First-principles data

Formula  Case  Functional  Remark  Result
the reaction Rh(acac)(cod)* → Rh(CH3C(O)CHC(CH2)O)(cod)* + H* on Rh(111) precovered with 1.3 acac per nm²  1.57 nm² cell, acac: acetylacetonate, cod: 1,5-cyclooctadiene  harmonic transition-state theory on r²SCAN+rVV10//rev-vdW-DF2  the same calculation in rev-vdW-DF2 missed its lab check on clean surfaces' barriers; the slab's lower magnetic state isn't used; may be too fast, as any rise to the separated fragments isn't counted  log10 of the forward rate constant in s⁻¹ (200 °C) 9.0; log10 of the forward rate constant in s⁻¹ (300 °C) 9.7; log10 of the forward rate constant in s⁻¹ (400 °C) 10.1
C–O bond scission of adsorbed CO to C* and O* on Ir(211)  -  harmonic transition-state theory on RPBE//rev-vdW-DF2  -  log10 of the forward rate constant in s⁻¹ (200 °C) -14.8; log10 of the forward rate constant in s⁻¹ (300 °C) -10.2; log10 of the forward rate constant in s⁻¹ (400 °C) -7.0; log10 of the backward rate constant in s⁻¹ (300 °C, per site at unit coverages) 0.2; log10 of the reaction probability per collision from the gas (300 °C) -7.6
reaction TaI₂* + H* → TaI* + HI* on Al-terminated Al₃Ta(110)  -  harmonic transition-state theory on RPBE//rev-vdW-DF2  no saddle, and the path may rise further  log10 of the forward rate constant in s⁻¹ (200 °C, per site at unit coverages) -6.6; log10 of the forward rate constant in s⁻¹ (300 °C, per site at unit coverages) -3.1; log10 of the forward rate constant in s⁻¹ (400 °C, per site at unit coverages) -0.7; log10 of the backward rate constant in s⁻¹ (300 °C, per site at unit coverages) 11.5
transfer of the acetylacetonate ligand from adsorbed Al(acac)Cl to the Al/Ir-terminated IrAl(110) surface to give adsorbed AlCl  acac: acetylacetonate  harmonic transition-state theory on RPBE//rev-vdW-DF2  DFT didn't follow the whole path  log10 of the forward rate constant in s⁻¹ (200 °C) 0.9; log10 of the forward rate constant in s⁻¹ (300 °C) 3.2; log10 of the forward rate constant in s⁻¹ (400 °C) 4.9; log10 of the backward rate constant in s⁻¹ (300 °C, per site at unit coverages) 7.6
SiF₄(a) → SiF₃(a) + F(a) on the Mo(110) surface with a preadsorbed silicon density of 14.3 atoms/nm²  1.12 nm² cell  harmonic transition-state theory on optB88-vdW//rev-vdW-DF2  the same calculation in rev-vdW-DF2 missed its lab check on clean surfaces' barriers  log10 of the forward rate constant in s⁻¹ (200 °C) 2.2; log10 of the forward rate constant in s⁻¹ (300 °C) 3.8; log10 of the forward rate constant in s⁻¹ (400 °C) 4.9; log10 of the backward rate constant in s⁻¹ (300 °C, per site at unit coverages) 3.0; log10 of the reaction probability per collision from the gas (300 °C) -8.7
reaction Ti(N(CH3)2)(Cp)* → Ti(N(CH3)2)* + (Cp)* on Si-terminated TiSi(210) (axes b < c < a)  -  harmonic transition-state theory on rev-vdW-DF2  this method missed its lab check on barriers  log10 of the forward rate constant in s⁻¹ (200 °C) -9.1; log10 of the forward rate constant in s⁻¹ (300 °C) -5.1; log10 of the forward rate constant in s⁻¹ (400 °C) -2.4; log10 of the backward rate constant in s⁻¹ (300 °C, per site at unit coverages) 6.2
elementary step CHCHCHCHC* + * → CHCHCHC* + CH* on Si-terminated TiSi₂(111) in the C54 phase  -  harmonic transition-state theory on optB88-vdW//rev-vdW-DF2  the same calculation in rev-vdW-DF2 missed its lab check on barriers; the surface itself rearranges  log10 of the forward rate constant in s⁻¹ (200 °C) -0.6; log10 of the forward rate constant in s⁻¹ (300 °C) 1.7; log10 of the forward rate constant in s⁻¹ (400 °C) 3.3; log10 of the backward rate constant in s⁻¹ (300 °C, per site at unit coverages) 4.0
reaction Ti(N(CH3)2)2(C2H5)Cl* → Ti(N(CH3)2)2Cl* + C2H5* on Al-terminated Al3Ti(110)  -  harmonic transition-state theory on rev-vdW-DF2  this method missed its lab check on barriers  log10 of the forward rate constant in s⁻¹ (200 °C) 6.7; log10 of the forward rate constant in s⁻¹ (300 °C) 7.9; log10 of the forward rate constant in s⁻¹ (400 °C) 8.8; log10 of the backward rate constant in s⁻¹ (300 °C, per site at unit coverages) 3.3
the reaction chain-C6* → CCCC* + C2* on Ru(10-15)  chain-C6: a chain of bare carbon atoms  harmonic transition-state theory on rev-vdW-DF2  this method missed its lab check on barriers  log10 of the forward rate constant in s⁻¹ (200 °C) 4.2; log10 of the forward rate constant in s⁻¹ (300 °C) 5.7; log10 of the forward rate constant in s⁻¹ (400 °C) 6.9; log10 of the backward rate constant in s⁻¹ (300 °C, per site at unit coverages) -2.3
loss of one F atom from adsorbed SiF₃I to the surface, forming SiF₂I* and F*, on Si-terminated CoSi₂(111)  -  harmonic transition-state theory on optB88-vdW//rev-vdW-DF2  the same calculation in rev-vdW-DF2 missed its lab check on barriers; a lower path, on which other bonds change too, may exist  log10 of the forward rate constant in s⁻¹ (200 °C) 1.0; log10 of the forward rate constant in s⁻¹ (300 °C) 3.0; log10 of the forward rate constant in s⁻¹ (400 °C) 4.3; log10 of the backward rate constant in s⁻¹ (300 °C, per site at unit coverages) -1.0; log10 of the reaction probability per collision from the gas (300 °C) -9.9
decomposition IrCl₂* → IrCl* + Cl* over Si-terminated IrSi(011), indexed with b < a < c  -  harmonic transition-state theory on optB88-vdW//rev-vdW-DF2  the same calculation in rev-vdW-DF2 missed its lab check on barriers; the saddle has no imaginary mode on a rigid slab  log10 of the forward rate constant in s⁻¹ (200 °C) 12.9; log10 of the forward rate constant in s⁻¹ (300 °C) 12.8; log10 of the forward rate constant in s⁻¹ (400 °C) 12.8; log10 of the backward rate constant in s⁻¹ (300 °C, per site at unit coverages) 7.2
reaction Ti(NH₂)F₄* + H* → Ti(NH₂)F₃* + HF* on the N/Ti-terminated TiN(100) surface  -  harmonic transition-state theory on RPBE//rev-vdW-DF2  a reactant or product has no intact minimum  log10 of the forward rate constant in s⁻¹ (200 °C, per site at unit coverages) -3.1; log10 of the forward rate constant in s⁻¹ (300 °C, per site at unit coverages) -0.2; log10 of the forward rate constant in s⁻¹ (400 °C, per site at unit coverages) 1.8
loss of one F atom from adsorbed SiHF to the surface, forming SiH* and F*, on Si-terminated Mo₅Si₃(110)  -  harmonic transition-state theory on RPBE//rev-vdW-DF2  -  log10 of the forward rate constant in s⁻¹ (200 °C) 2.4; log10 of the forward rate constant in s⁻¹ (300 °C) 4.1; log10 of the forward rate constant in s⁻¹ (400 °C) 5.3; log10 of the backward rate constant in s⁻¹ (300 °C, per site at unit coverages) 7.0
loss of one F atom from adsorbed SiCl₂F to the surface, forming SiCl₂* and F*, on Si-terminated Mo₃Si(110)  -  harmonic transition-state theory on optB88-vdW//rev-vdW-DF2  the same calculation in rev-vdW-DF2 missed its lab check on barriers  log10 of the forward rate constant in s⁻¹ (200 °C) 6.0; log10 of the forward rate constant in s⁻¹ (300 °C) 7.3; log10 of the forward rate constant in s⁻¹ (400 °C) 8.1; log10 of the backward rate constant in s⁻¹ (300 °C, per site at unit coverages) 10.0
NiHCl* → NiCl* + H* on Ni(111)  -  harmonic transition-state theory on rev-vdW-DF2  this method missed its lab check on barriers  log10 of the forward rate constant in s⁻¹ (200 °C) 11.0; log10 of the forward rate constant in s⁻¹ (300 °C) 11.4; log10 of the forward rate constant in s⁻¹ (400 °C) 11.7; log10 of the backward rate constant in s⁻¹ (300 °C, per site at unit coverages) 12.5
elementary step CH₃C(CH₂)NH₂* + * → CH₂C(CH₂)NH₂* + H* on θ-CuAl₂(001) with Al termination  -  harmonic transition-state theory on r²SCAN+rVV10//rev-vdW-DF2  the same calculation in rev-vdW-DF2 missed its lab check on barriers  log10 of the forward rate constant in s⁻¹ (200 °C) -3.1; log10 of the forward rate constant in s⁻¹ (300 °C) -0.2; log10 of the forward rate constant in s⁻¹ (400 °C) 1.9; log10 of the backward rate constant in s⁻¹ (300 °C, per site at unit coverages) 5.4; log10 of the reaction probability per collision from the gas (300 °C) -1.0
dissociation of adsorbed CH₃I into adsorbed CH₃ and I on the Ni/Si-terminated NiSi(111) surface  -  harmonic transition-state theory on optB88-vdW//rev-vdW-DF2  the same calculation in rev-vdW-DF2 missed its lab check on barriers  log10 of the forward rate constant in s⁻¹ (200 °C) 6.1; log10 of the forward rate constant in s⁻¹ (300 °C) 7.2; log10 of the forward rate constant in s⁻¹ (400 °C) 8.0; log10 of the backward rate constant in s⁻¹ (300 °C, per site at unit coverages) -11.6; log10 of the reaction probability per collision from the gas (300 °C) -2.5
the reaction N2* → 2 N* on Si-terminated HfSi(210) (axes b < c < a)  -  harmonic transition-state theory on rev-vdW-DF2  this method missed its lab check on barriers  log10 of the forward rate constant in s⁻¹ (200 °C) 4.1; log10 of the forward rate constant in s⁻¹ (300 °C) 5.3; log10 of the forward rate constant in s⁻¹ (400 °C) 6.2; log10 of the backward rate constant in s⁻¹ (300 °C, per site at unit coverages) -10.1; log10 of the reaction probability per collision from the gas (300 °C) -3.6
surface reaction CH₂NH* → CH₂N* + H* on the Al-terminated γ-TiAl(110) surface  -  harmonic transition-state theory on RPBE//rev-vdW-DF2  -  log10 of the forward rate constant in s⁻¹ (200 °C) 10.0; log10 of the forward rate constant in s⁻¹ (300 °C) 10.6; log10 of the forward rate constant in s⁻¹ (400 °C) 11.1; log10 of the backward rate constant in s⁻¹ (300 °C, per site at unit coverages) 0.6; log10 of the reaction probability per collision from the gas (300 °C) -1.4
cyclo[CH(O)CH₂CH₂CHCHCH₂CH₂CH]* → cyclo[C(O)CH₂CH₂CHCHCH₂CH₂CH]* + H* on Cu(111)  -  harmonic transition-state theory on r²SCAN+rVV10//rev-vdW-DF2  the same calculation in rev-vdW-DF2 missed its lab check on barriers  log10 of the forward rate constant in s⁻¹ (200 °C) 8.6; log10 of the forward rate constant in s⁻¹ (300 °C) 9.4; log10 of the forward rate constant in s⁻¹ (400 °C) 10.0; log10 of the backward rate constant in s⁻¹ (300 °C, per site at unit coverages) 4.0
the reaction WCl5* + H* → WCl4* + HCl* on Si-terminated tetragonal WSi2(112)  -  harmonic transition-state theory on RPBE//rev-vdW-DF2  close to its periodic image, so may depend on the cell's size; only an estimate, as no saddle converged; a reactant or product has no intact minimum  log10 of the forward rate constant in s⁻¹ (200 °C, per site at unit coverages) -9.6; log10 of the forward rate constant in s⁻¹ (300 °C, per site at unit coverages) -5.5; log10 of the forward rate constant in s⁻¹ (400 °C, per site at unit coverages) -2.6
the reaction MoO(NH)(OH)Cl2* → MoO(OH)Cl2* + NH* on Mo/N-terminated β-Mo2N(001)  -  harmonic transition-state theory on RPBE//rev-vdW-DF2  a lower path, on which other bonds change too, may exist; a much lower path may exist  log10 of the forward rate constant in s⁻¹ (200 °C) -3.7; log10 of the forward rate constant in s⁻¹ (300 °C) -0.6; log10 of the forward rate constant in s⁻¹ (400 °C) 1.6; log10 of the backward rate constant in s⁻¹ (300 °C, per site at unit coverages) -4.5
the reaction CHNH2* → NH2* + CH* on Si-terminated TaSi2(10-12)  -  harmonic transition-state theory on optB88-vdW//rev-vdW-DF2  the same calculation in rev-vdW-DF2 missed its lab check on barriers; the surface itself rearranges  log10 of the forward rate constant in s⁻¹ (200 °C) 3.6; log10 of the forward rate constant in s⁻¹ (300 °C) 5.3; log10 of the forward rate constant in s⁻¹ (400 °C) 6.5
the reaction CH3CCH* → CH2CCH* + H* on W(110)  -  harmonic transition-state theory on rev-vdW-DF2  this method missed its lab check on barriers  log10 of the forward rate constant in s⁻¹ (200 °C) 7.0; log10 of the forward rate constant in s⁻¹ (300 °C) 8.0; log10 of the forward rate constant in s⁻¹ (400 °C) 8.7; log10 of the backward rate constant in s⁻¹ (300 °C, per site at unit coverages) 8.0; log10 of the reaction probability per collision from the gas (300 °C) 0.0
Nb(CH₃)₂Cl₂* → Nb(CH₃)Cl₂* + CH₃* on Si-terminated NbSi₂(101̄2)  -  harmonic transition-state theory on rev-vdW-DF2  this method missed its lab check on barriers; the surface itself rearranges; only an estimate, as no saddle converged  log10 of the forward rate constant in s⁻¹ (200 °C) 12.5; log10 of the forward rate constant in s⁻¹ (300 °C) 12.6; log10 of the forward rate constant in s⁻¹ (400 °C) 12.6; log10 of the backward rate constant in s⁻¹ (300 °C, per site at unit coverages) 2.9